Computed values

When a (110) slab of Ti<sub>5</sub>Zn<sub>4</sub>Al in P4/mmm, no. 123 (7.9 Å thick film) is calculated with PBEsol, the surface energy is 1.9 J/m².